Relaxed structures from a DFT study of Ta on Al's site near the interface of amorphous Al2O3 on amorphous InGaZnO4

They can include metastable forms and reference structures, such as a clean host or a free molecule. Learned potentials proposed many of the starting structures, and made any amorphous part.

A periodic cell (Al51Ga20In20O158TaZn20, charge +2), relaxed in r2SCAN:
270
Lattice="11 0 0 0 11 0 0 0 25.6374" pbc="T T T"
O 0.325 9.984 0.205
In 2.4 3.755 0.462
O 5.337 6.973 0.62
Zn 3.454 0.523 0.723
Zn 6.641 10.916 0.837
O 7.793 7.183 1.017
O 5.747 3.154 1.148
In 9.268 8.796 1.119
O 9.177 4.422 1.183
Ga 5.451 5.089 1.159
In 3.372 7.375 1.194
O 1.336 7.767 1.186
In 0.082 6.084 1.279
O 3.62 5.21 1.413
O 10.731 1.154 1.514
Zn 10.625 3.059 1.516
O 3.315 9.786 1.602
O 2.902 2.121 1.725
Zn 1.435 9.683 1.8
O 0.84 4.361 2.284
O 5.67 0.244 2.434
O 8.663 10.273 2.467
Ga 5.906 2.089 2.604
O 9.791 7.239 2.59
Zn 8.346 5.68 2.682
O 6.311 5.454 2.832
Ga 10.195 0.175 2.955
O 4.285 7.652 3.11
O 7.559 1.838 3.332
O 0.346 9.697 3.417
Ga 2.826 2.027 3.54
In 4.173 9.84 3.535
O 1.208 6.671 3.694
O 4.67 2.599 3.907
Ga 1.379 4.819 4.015
Ga 10.844 7.877 3.966
Zn 4.998 4.643 4.059
O 9.219 4.604 4.144
In 7.312 10.822 4.118
O 2.831 0.338 4.177
Zn 8.929 2.756 4.212
In 6.029 7.301 4.286
O 10.232 1.27 4.406
Zn 2.971 7.052 4.434
O 5.926 9.359 4.536
O 1.659 2.991 4.566
O 3.234 5.117 4.652
Zn 1.503 10.174 5.008
O 7.859 6.933 5.098
O 2.901 8.834 5.15
O 6.189 4.133 5.546
O 8.672 10.057 5.52
Ga 5.516 2.418 5.663
O 10.689 8.178 5.738
O 6.553 0.959 5.816
Zn 0.134 3.088 5.91
O 0.839 4.988 5.93
In 8.288 5.031 5.952
O 4.992 6.818 6.118
In 9.788 0.544 6.375
O 9.307 2.719 6.449
In 2.732 4.123 6.526
In 8.676 8.245 6.602
O 3.963 2.333 6.661
Zn 0.312 6.621 6.791
O 0.855 10.811 6.754
In 3.921 8.377 6.935
Zn 2.575 0.977 7.215
O 4.187 10.466 7.3
O 1.339 2.656 7.412
Zn 5.661 5.475 7.418
O 9.442 6.345 7.384
O 1.768 7.739 7.63
In 6.401 10.866 7.597
O 7.421 4.539 7.802
O 7.084 8.88 7.837
Ga 0.847 9.347 7.932
O 8.524 0.516 8.063
O 4.049 4.527 8.086
In 8.103 2.619 8.368
O 6.093 1.914 8.537
Ga 4.409 2.735 8.626
O 10.147 9.089 8.64
Zn 8.566 5.569 9.018
O 4.227 8.382 9.046
O 3.325 1.207 9.164
In 0.386 3.103 9.246
Ga 3.929 10.282 9.196
O 5.96 6.186 9.292
O 2.001 9.806 9.355
O 9.453 3.792 9.525
Zn 2.326 7.647 9.586
O 0.015 1.115 9.672
In 6.339 8.215 9.687
O 5.737 10.458 9.786
In 9.38 10.924 9.93
O 1.969 3.973 10.115
O 8.387 7.086 10.236
Ga 10.055 7.917 10.157
Zn 1.705 0.463 10.271
O 4.683 3.426 10.435
Ga 4.775 5.309 10.369
O 0.569 6.945 10.38
Zn 6.148 1.3 10.521
O 8.083 1.498 10.519
O 3.278 6.444 10.775
Ga 3.067 2.996 11.335
O 9.811 9.399 11.299
In 1.396 5.414 11.643
In 9.142 2.791 11.735
O 2.243 1.433 11.789
O 3.404 9.388 11.844
O 5.933 8.538 11.934
O 10.963 3.709 12.044
O 5.515 5.97 12.035
Zn 7.597 6.285 11.964
Ga 4.284 7.551 11.982
O 5.235 1.264 12.211
O 8.169 4.53 12.392
Zn 5.02 10.367 12.392
O 2.945 4.259 12.624
O 10.162 1.134 12.81
Ga 0.983 1.282 13.115
Ga 9.832 8.932 13.088
O 8.332 7.751 13.199
Ga 2.305 9.112 13.326
O 0.577 8.241 13.402
Zn 4.455 4.971 13.467
O 3.3 7.339 13.496
O 0.629 5.566 13.642
Ga 5.96 2.047 13.677
O 7.823 2.186 13.746
Al 10.991 3.967 13.812
Ga 6.728 8.449 13.758
O 1.513 10.734 13.929
O 5.925 3.844 14.021
O 6.264 10.2 14.047
Al 7.786 4.072 14.058
O 1.019 2.643 14.323
Al 0.674 6.951 14.643
O 9.506 9.915 14.582
In 9.312 1.039 14.8
O 9.506 3.858 14.81
O 7.495 5.576 15.05
O 3.132 9.227 15.092
O 5.776 7.622 15.213
Al 3.682 7.51 15.321
O 5.339 1.451 15.353
O 4.175 5.705 15.365
O 10.234 7.209 15.597
O 2.009 6.756 15.729
Al 1.957 10.414 15.666
Al 6.188 10.924 15.655
O 3.084 3.397 15.839
Al 5.866 5.689 15.854
Al 9.851 8.949 16.042
Al 1.407 2.528 16.091
Al 2.514 5.051 16.105
Al 8.681 6.467 16.057
O 7.833 0.267 16.219
O 2.239 0.991 16.284
O 10.551 1.862 16.403
Al 4.61 2.749 16.398
O 0.721 4.256 16.428
O 8.222 8.223 16.369
O 0.478 9.634 16.38
Al 9.878 3.564 16.662
O 5.766 4.083 16.784
O 5.553 9.758 16.803
Al 6.542 8.223 16.926
O 8.099 2.758 17.182
O 8.948 5.112 17.199
O 3.997 7.675 17.278
O 6.666 6.394 17.378
Al 7.32 4.261 17.597
O 2.732 10.139 17.677
Al 7.921 1.117 17.765
Al 4.211 9.314 17.849
O 4.289 1.878 17.888
O 2.634 5.218 17.869
Al 2.625 1.011 18.125
O 1.541 2.503 18.104
Al 0.987 9.536 18.091
Al 2.795 6.878 18.332
O 10.279 3.445 18.538
Al 1.168 4.295 18.463
O 1.403 7.907 18.576
O 10.202 9.037 18.576
O 6.505 0.519 18.672
Al 10.905 1.76 18.712
O 6.787 8.5 18.718
O 9.339 0.771 18.753
O 0.874 0.149 18.861
O 0.135 5.694 18.923
Al 7.233 6.783 19.129
Al 9.48 4.992 19.233
O 7.471 4.658 19.312
Al 10.716 7.389 19.286
Al 5.08 1.454 19.419
O 8.958 6.772 19.359
O 4.585 9.326 19.643
Al 9.497 10.258 19.653
Al 6.409 9.953 19.786
O 3.358 0.818 19.872
O 3.548 6.736 19.927
O 1.955 4.207 20.247
O 5.881 2.779 20.394
O 6.008 6.374 20.364
O 0.454 1.857 20.501
O 8.01 10.152 20.531
Al 0.992 0.137 20.739
Al 6.136 4.584 20.664
Al 4.88 7.746 20.753
O 5.572 0.311 20.911
O 2.093 9.694 20.875
O 9.762 4.662 21.006
Al 3.006 5.435 20.977
O 0.122 7.415 21.012
Al 3.767 10.421 20.973
O 10.459 10.315 21.085
Al 1.4 2.979 21.395
O 6.216 8.752 21.503
Al 6.474 1.661 21.716
O 4.43 4.61 21.704
Al 0.196 5.687 21.768
Al 1.684 8.105 21.777
O 3.672 8.207 22.05
O 8.188 2.087 22.149
O 7.186 4.634 22.145
O 1.941 6.268 22.08
Al 7.636 9.528 22.128
Al 8.784 3.805 22.175
O 2.77 2.356 22.391
O 1.035 0.359 22.568
O 0.657 3.983 22.578
O 3.876 10.875 22.818
Al 4.129 3.326 22.902
Al 10.632 10.183 22.86
O 9.096 9.008 22.974
O 7.048 0.002 23.127
O 5.589 2.315 23.124
Al 2.476 0.846 23.323
O 10.365 5.971 23.295
O 0.717 8.753 23.287
Al 6.668 5.598 23.489
Al 8.369 1.194 23.732
O 5.368 6.686 23.727
Al 9.587 7.439 23.69
Al 4.138 7.941 23.702
Al 5.347 10.774 23.805
O 9.259 3.76 23.905
O 7.854 6.884 23.943
O 9.918 0.444 24.089
Al 0.015 4.279 24.171
O 5.322 9.119 24.412
O 4.011 3.428 24.67
O 2.793 7.976 24.799
O 2.08 0.775 25
Al 5.647 2.582 25.02
O 6.587 4.572 24.974
O 7.542 1.998 25.117
Al 1.031 8.417 25.052
O 5.189 0.778 25.282
O 0.356 2.748 25.25
O 1.053 5.207 25.29
O 10.296 7.649 25.31
Ta 6.699 7.793 25.263
Al 0.279 0.851 25.403
Ga 8.217 3.746 25.435
O 7.548 9.529 25.611

A periodic cell (Al51Ga20In20O158TaZn20, charge +2), relaxed in r2SCAN:
270
Lattice="11 0 0 0 11 0 0 0 25.6374" pbc="T T T"
O 0.152 9.922 0.139
Ga 8.912 3.116 0.513
In 2.617 3.946 0.507
O 5.632 7.169 0.496
Zn 3.388 0.589 0.626
Zn 6.294 10.46 0.706
Ga 5.668 5.235 1.034
In 9.222 8.944 1.004
O 9.104 4.884 1.104
In 3.429 7.529 1.093
In 10.968 6.067 1.191
O 1.27 7.778 1.21
O 5.766 3.203 1.263
O 3.828 5.419 1.27
O 3.216 9.823 1.511
O 0.451 0.817 1.711
O 2.945 2.199 1.664
Zn 1.309 9.802 1.828
O 9.337 2.226 2.092
Zn 0.259 2.748 2.089
O 1.026 4.488 2.143
O 5.601 0.119 2.364
O 8.619 10.382 2.439
Ga 5.728 1.957 2.534
O 9.551 7.343 2.473
O 6.376 5.583 2.793
Zn 8.409 5.604 2.849
Ga 10.103 0.36 2.94
O 4.243 7.674 3.045
O 0.199 9.7 3.45
Ga 2.79 1.977 3.487
In 4.114 9.828 3.503
O 1.004 6.667 3.703
O 7.071 1.898 3.778
Zn 8.739 2.774 3.841
O 4.542 2.589 3.873
Zn 4.994 4.611 3.921
Ga 10.646 7.922 3.899
Ga 1.315 4.84 3.981
O 1.331 2.896 4.122
O 2.772 0.314 4.193
In 7.295 10.785 4.2
O 9.301 4.515 4.276
Zn 2.841 7.047 4.267
In 5.983 7.284 4.303
O 10.012 1.306 4.548
O 3.181 5.067 4.527
O 5.869 9.337 4.523
Zn 1.4 10.092 4.984
O 7.836 6.888 5.087
O 2.844 8.783 5.096
O 6.189 4.161 5.441
Ga 5.67 2.372 5.497
O 8.655 9.989 5.564
Zn 0.127 2.876 5.691
O 10.596 8.066 5.71
O 0.867 4.867 5.895
O 6.564 0.871 5.976
In 8.245 5.004 5.98
O 4.931 6.753 6.097
In 9.735 0.465 6.511
In 2.801 4.113 6.473
O 4.11 2.354 6.585
In 8.648 8.185 6.643
Zn 0.274 6.525 6.702
O 0.794 10.71 6.737
In 3.827 8.301 6.902
O 9.719 2.59 7.035
Zn 2.721 0.908 7.064
O 1.501 2.522 7.15
O 4.109 10.388 7.295
Zn 5.638 5.428 7.398
O 9.409 6.26 7.409
O 1.712 7.67 7.608
In 6.343 10.781 7.686
O 7.376 4.423 7.786
O 7.002 8.773 7.826
Ga 0.799 9.285 7.931
O 4.02 4.514 8.087
O 8.413 0.39 8.173
In 8.063 2.536 8.488
O 6.061 1.853 8.638
Ga 4.404 2.69 8.559
O 10.097 9.025 8.637
In 0.229 3.031 8.795
Zn 8.499 5.503 9.038
O 4.17 8.306 9.017
O 3.307 1.165 9.108
Ga 3.847 10.205 9.207
O 5.946 6.105 9.291
O 1.938 9.759 9.369
O 10.933 1.114 9.565
O 9.401 3.79 9.629
Zn 2.266 7.586 9.571
In 6.279 8.142 9.676
O 5.657 10.373 9.826
O 1.705 3.891 9.974
In 9.346 10.914 10.012
Zn 1.638 0.522 10.124
O 8.324 7.054 10.248
Ga 9.99 7.888 10.157
Ga 4.707 5.265 10.343
O 4.565 3.397 10.389
O 0.506 6.93 10.396
Zn 6.093 1.262 10.54
O 8.044 1.488 10.598
O 3.219 6.399 10.769
Ga 2.895 3.003 11.164
O 9.771 9.362 11.326
In 1.258 5.338 11.574
O 2.187 1.415 11.703
In 9.163 2.857 11.683
O 3.419 9.347 11.805
O 5.449 5.915 12.029
Zn 7.541 6.284 11.97
Ga 4.245 7.493 11.983
O 5.927 8.469 11.972
O 5.237 1.211 12.234
O 10.953 3.695 12.17
Zn 5.041 10.317 12.348
O 8.147 4.548 12.425
O 2.857 4.225 12.518
O 10.134 1.118 12.774
Ga 0.953 1.325 13.039
Ga 9.838 8.933 13.123
O 8.346 7.741 13.257
Ga 2.321 9.133 13.29
Zn 4.365 4.883 13.436
O 0.598 8.274 13.41
O 3.284 7.375 13.525
Ga 5.967 2.033 13.658
O 0.669 5.578 13.681
O 7.818 2.214 13.792
Ga 6.732 8.452 13.763
Al 0.008 3.995 13.909
O 1.55 10.782 13.859
O 5.877 3.83 14.045
Al 7.76 4.077 14.078
O 6.287 10.199 14.066
O 0.956 2.583 14.375
Al 0.731 6.985 14.64
O 9.568 9.941 14.625
In 9.332 1.06 14.768
O 9.493 3.879 14.864
O 7.49 5.604 15.058
O 3.159 9.282 15.102
O 5.784 7.654 15.25
O 5.342 1.464 15.346
Al 3.685 7.558 15.333
O 4.174 5.744 15.36
O 10.289 7.256 15.598
Al 1.973 10.492 15.564
Al 6.198 10.948 15.658
O 3.098 3.446 15.805
O 2.029 6.808 15.782
Al 5.864 5.767 15.854
Al 8.726 6.516 15.993
Al 1.448 2.564 16.105
Al 2.543 5.103 16.132
Al 9.925 8.981 16.092
O 7.847 0.342 16.205
O 2.265 1.012 16.308
Al 4.664 2.832 16.323
O 0.738 4.291 16.399
O 8.264 8.253 16.371
O 0.576 9.682 16.37
O 10.542 1.891 16.528
Al 9.851 3.622 16.679
O 5.784 4.166 16.777
O 5.588 9.795 16.85
Al 6.583 8.254 16.924
O 8.099 2.874 17.241
O 8.961 5.214 17.203
O 6.667 6.45 17.421
O 4.036 7.698 17.35
Al 7.316 4.409 17.614
Al 7.969 1.209 17.724
O 4.359 2.013 17.841
O 2.873 10.242 17.836
O 2.637 5.231 17.925
Al 4.284 9.315 17.944
Al 2.72 1.112 18.12
O 1.592 2.587 18.103
Al 1.116 9.63 18.066
Al 1.093 4.358 18.402
Al 2.852 6.89 18.413
O 10.307 3.536 18.52
O 10.27 9.086 18.511
O 6.539 0.627 18.622
Al 10.894 1.794 18.576
O 1.517 8.013 18.602
O 0.127 5.823 18.738
O 6.832 8.594 18.707
O 0.899 0.231 18.814
O 9.312 0.764 18.78
Al 9.502 5.135 19.189
Al 7.283 6.878 19.183
Al 10.827 7.469 19.244
O 7.526 4.845 19.326
Al 5.183 1.648 19.364
O 9.03 6.933 19.436
Al 6.457 10.126 19.635
Al 9.461 10.213 19.632
O 4.716 9.354 19.834
O 3.508 1.043 19.854
O 3.585 6.682 20.02
O 6.091 2.863 20.346
O 0.373 1.926 20.399
O 1.634 4.403 20.432
O 6.093 6.523 20.483
O 7.959 10.006 20.559
Al 0.916 0.253 20.672
Al 6.287 4.699 20.777
O 2.189 9.981 20.808
O 5.708 0.381 20.912
O 9.891 4.799 20.916
O 0.541 7.37 20.943
Al 3.866 10.69 20.947
Al 3.065 5.315 20.976
Al 4.882 7.769 21.022
O 10.494 10.232 21.032
Al 1.182 2.993 21.464
O 4.52 4.507 21.595
Al 6.625 1.778 21.691
Al 0.327 5.725 21.699
Al 1.681 8.538 21.699
O 3.401 8.121 22.084
O 8.35 2.101 22.199
Al 9.136 3.782 22.168
O 7.399 4.579 22.163
O 6.168 8.584 22.221
Al 7.608 9.566 22.227
O 2.641 2.552 22.423
O 0.933 0.505 22.486
O 2.189 5.8 22.465
O 3.818 0.097 22.749
O 0.047 3.541 22.667
Al 4.174 3.327 22.902
O 9.117 9 22.949
Al 10.592 10.235 22.858
O 5.612 2.245 23.09
O 7.081 0.06 23.172
O 10.457 6.095 23.164
Al 2.364 0.983 23.281
O 0.783 8.913 23.258
Al 3.225 6.928 23.393
O 4.925 6.623 23.638
Al 5.299 0.099 23.749
Al 9.47 7.406 23.682
Al 8.368 1.218 23.792
Al 7.527 5.09 23.848
O 9.021 4.148 24.024
O 7.779 6.845 23.991
O 9.881 0.396 24.103
Al 10.815 4.15 24.297
Ta 6.089 7.883 24.461
O 5.138 9.494 24.548
O 4.032 3.407 24.649
O 2.571 7.713 24.77
O 1.926 0.926 24.952
O 6.395 4.554 25.024
Al 5.783 2.749 25.132
Al 0.914 8.389 25.067
O 7.649 2.085 25.16
O 1.04 4.986 25.205
O 5.189 0.948 25.322
O 10.222 7.592 25.273
O 10.662 2.623 25.41
Al 0.194 0.793 25.477
O 7.467 9.168 25.568

A periodic cell (Al51Ga20In20O158TaZn20, charge +1, net moment 1 μB), relaxed in r2SCAN:
270
Lattice="11 0 0 0 11 0 0 0 25.6374" pbc="T T T"
O 0.352 9.997 0.174
In 2.388 3.753 0.463
O 5.323 6.943 0.593
Zn 3.485 0.528 0.727
Zn 6.748 10.992 0.847
O 7.773 7.183 1.024
O 5.74 3.178 1.146
In 9.254 8.791 1.121
O 9.171 4.422 1.173
Ga 5.411 5.093 1.208
In 3.37 7.397 1.191
O 1.331 7.78 1.174
In 0.097 6.089 1.302
O 3.583 5.223 1.424
O 10.738 1.153 1.5
Zn 10.61 3.057 1.521
O 3.311 9.782 1.583
O 2.917 2.127 1.72
Zn 1.428 9.7 1.796
O 0.839 4.349 2.279
O 5.665 0.259 2.405
O 8.632 10.32 2.406
Ga 5.885 2.102 2.604
O 9.781 7.249 2.584
Zn 8.335 5.683 2.683
O 6.299 5.458 2.848
Ga 10.18 0.185 2.943
O 4.287 7.657 3.1
O 7.547 1.855 3.314
O 0.323 9.701 3.401
Ga 2.821 2.033 3.537
In 4.172 9.845 3.521
O 1.194 6.668 3.663
O 4.659 2.612 3.912
Ga 1.37 4.816 4.016
Ga 10.835 7.879 3.967
O 2.817 0.334 4.149
O 9.219 4.619 4.127
Zn 4.993 4.659 4.098
In 7.305 10.84 4.112
Zn 8.913 2.771 4.209
In 6.03 7.314 4.3
O 10.22 1.286 4.386
Zn 2.958 7.06 4.415
O 5.922 9.372 4.524
O 1.655 2.992 4.561
O 3.22 5.131 4.659
Zn 1.493 10.173 5.001
O 7.868 6.942 5.098
O 2.896 8.836 5.138
O 8.686 10.058 5.482
O 6.19 4.136 5.56
Ga 5.511 2.425 5.669
O 10.701 8.181 5.739
O 6.542 0.961 5.809
Zn 0.129 3.082 5.901
O 0.825 4.992 5.923
In 8.305 5.038 5.955
O 4.992 6.821 6.122
In 9.787 0.55 6.361
O 9.289 2.745 6.43
In 2.724 4.145 6.541
In 8.679 8.258 6.601
O 3.954 2.348 6.663
Zn 0.312 6.622 6.802
O 0.863 10.816 6.752
In 3.906 8.376 6.936
Zn 2.574 0.977 7.206
O 4.179 10.469 7.305
O 1.337 2.663 7.405
Zn 5.668 5.481 7.419
O 9.446 6.355 7.393
O 1.77 7.736 7.636
In 6.386 10.876 7.599
O 7.421 4.549 7.807
O 7.082 8.895 7.835
Ga 0.845 9.35 7.928
O 8.513 0.525 8.048
O 4.05 4.538 8.106
In 8.097 2.626 8.358
O 6.081 1.917 8.534
Ga 4.398 2.736 8.626
O 10.145 9.088 8.641
Zn 8.566 5.575 9.021
O 4.222 8.383 9.052
O 3.307 1.216 9.165
In 0.378 3.112 9.223
Ga 3.915 10.284 9.202
O 5.963 6.192 9.297
O 1.991 9.809 9.365
O 9.444 3.796 9.539
Zn 2.323 7.65 9.594
O 10.984 1.139 9.715
In 6.341 8.224 9.683
O 5.709 10.467 9.82
In 9.358 10.914 9.914
O 1.962 3.962 10.12
O 8.388 7.086 10.249
Ga 10.058 7.916 10.159
Zn 1.683 0.475 10.261
O 4.683 3.42 10.442
Ga 4.769 5.305 10.352
O 0.572 6.944 10.395
Zn 6.137 1.322 10.521
O 8.071 1.498 10.524
O 3.276 6.436 10.781
Ga 3.063 2.986 11.335
O 9.827 9.398 11.306
In 1.395 5.405 11.645
In 9.155 2.796 11.704
O 2.246 1.42 11.795
O 3.406 9.374 11.85
O 5.933 8.53 11.949
O 5.514 5.96 12.034
Zn 7.595 6.273 11.956
Ga 4.284 7.542 11.983
O 10.967 3.712 12.056
O 5.23 1.266 12.223
O 8.174 4.52 12.402
Zn 5.038 10.363 12.353
O 2.939 4.245 12.633
O 10.16 1.148 12.828
Ga 0.984 1.279 13.115
Ga 9.834 8.92 13.085
O 8.336 7.737 13.213
Ga 2.309 9.108 13.328
O 0.583 8.236 13.418
Zn 4.458 4.962 13.454
O 3.305 7.332 13.505
Ga 5.957 2.043 13.685
O 0.643 5.555 13.661
O 7.815 2.18 13.774
Al 10.994 3.96 13.819
Ga 6.729 8.444 13.754
O 1.512 10.73 13.934
O 5.923 3.842 14.038
Al 7.791 4.058 14.062
O 6.275 10.196 14.05
O 1.021 2.635 14.335
O 9.51 9.909 14.58
Al 0.684 6.945 14.651
In 9.314 1.034 14.8
O 9.513 3.852 14.822
O 7.501 5.562 15.059
O 3.13 9.22 15.102
O 5.78 7.611 15.217
Al 3.687 7.503 15.321
O 5.342 1.443 15.366
O 4.175 5.696 15.368
O 10.242 7.202 15.605
O 2.014 6.752 15.744
Al 1.953 10.409 15.665
Al 6.198 10.917 15.654
O 3.087 3.387 15.848
Al 5.868 5.676 15.848
Al 9.853 8.943 16.034
Al 1.411 2.52 16.098
Al 2.522 5.044 16.107
Al 8.688 6.459 16.055
O 7.841 0.258 16.227
O 2.239 0.982 16.294
O 10.556 1.855 16.42
Al 4.613 2.74 16.405
O 0.727 4.249 16.441
O 8.227 8.213 16.373
O 0.476 9.632 16.388
Al 9.882 3.558 16.666
O 5.765 4.076 16.793
O 5.558 9.751 16.803
Al 6.543 8.213 16.921
O 8.101 2.755 17.187
O 8.954 5.109 17.204
O 4.005 7.67 17.282
O 6.668 6.384 17.379
Al 7.324 4.261 17.595
O 2.735 10.133 17.688
Al 7.925 1.114 17.768
Al 4.215 9.309 17.847
O 4.29 1.87 17.895
O 2.642 5.211 17.873
Al 2.627 1.003 18.133
O 1.547 2.498 18.112
Al 0.989 9.533 18.096
Al 2.796 6.874 18.327
O 10.282 3.441 18.542
Al 1.17 4.292 18.459
O 1.405 7.901 18.572
O 10.207 9.035 18.591
O 6.508 0.513 18.672
Al 10.908 1.756 18.709
O 6.792 8.495 18.715
O 9.341 0.77 18.76
O 0.876 0.147 18.865
O 0.135 5.692 18.913
Al 7.236 6.779 19.125
Al 9.484 4.988 19.232
O 7.476 4.653 19.311
Al 10.719 7.384 19.285
Al 5.083 1.445 19.423
O 8.96 6.768 19.364
O 4.591 9.322 19.641
Al 9.502 10.258 19.661
Al 6.414 9.946 19.785
O 3.36 0.81 19.88
O 3.546 6.737 19.925
O 1.949 4.211 20.248
O 5.885 2.772 20.392
O 6.005 6.368 20.351
O 0.456 1.856 20.504
O 8.013 10.15 20.532
Al 0.999 0.138 20.744
Al 6.138 4.578 20.656
Al 4.884 7.742 20.749
O 5.576 0.305 20.909
O 2.094 9.689 20.872
O 9.774 4.654 21.003
Al 3.007 5.435 20.974
O 0.13 7.406 21.009
Al 3.772 10.411 20.981
O 10.464 10.319 21.092
Al 1.399 2.98 21.396
O 6.225 8.744 21.494
Al 6.473 1.655 21.721
O 4.431 4.608 21.692
Al 0.201 5.684 21.774
Al 1.686 8.104 21.777
O 3.678 8.216 22.042
O 8.187 2.084 22.147
O 7.197 4.64 22.125
O 1.95 6.268 22.084
Al 7.636 9.528 22.13
Al 8.787 3.802 22.169
O 2.775 2.357 22.381
O 1.049 0.354 22.572
O 0.665 3.987 22.584
O 3.888 10.877 22.821
Al 4.129 3.332 22.898
Al 10.639 10.181 22.865
O 9.096 9.002 22.969
O 7.047 0.003 23.124
O 5.592 2.328 23.118
Al 2.49 0.852 23.325
O 10.357 5.97 23.291
O 0.719 8.748 23.278
Al 6.669 5.585 23.48
Al 8.375 1.192 23.731
O 5.37 6.678 23.699
Al 9.58 7.435 23.695
Al 4.137 7.93 23.695
Al 5.351 10.772 23.828
O 9.262 3.745 23.897
O 7.852 6.872 23.952
O 9.924 0.444 24.078
Al 0.012 4.278 24.176
O 5.312 9.11 24.408
O 4.001 3.441 24.661
O 2.79 7.965 24.784
O 6.587 4.513 24.918
O 2.102 0.8 25.001
Al 5.648 2.613 25.014
Al 1.03 8.42 25.047
O 7.559 1.97 25.138
O 0.359 2.751 25.245
O 5.205 0.798 25.28
O 1.041 5.215 25.292
O 10.29 7.661 25.306
Ta 6.693 7.79 25.262
Al 0.297 0.855 25.397
Ga 8.219 3.734 25.431
O 7.538 9.525 25.595
